DFT results

With mBJ, we obtain for cubic ZrO2 a me* of 1.06 m0.

Calculations on TiSnBa2O6 (P4/mmm) (+3% strain applied along the [100] axis) with DFT-PBE yield a me* of 0.28 m0.

With DFT-PBEsol, we obtain for GeTi3O8 (P312) (-1.5% strain applied along the [0001] axis) a me* of 1.49 m0.

With DFT (LDA), we obtain for WNbCsO6 (Imma) a me* of 0.73 m0.

With DFT-r2SCAN, we obtain for Ga2InAlO6 (P-3m1) a me* of 0.27 m0.

With GFN1-xTB (tight binding), we obtain for ordered Hf0.25Ti0.75O2 (Cm) (remark: doubtful) a me* of 3.03 m0.

Calculations on CuAlCl4 (P-42c) with PBEsol+D3(BJ) yield a me* of 0.40 m0.

With DFT-PBE, we obtain for AuKBrI (R3m) (pressurized to 1.5 GPa) (remark: doubtful: the gap is so narrow that the bands may be inverted) a me* of 0.05 m0.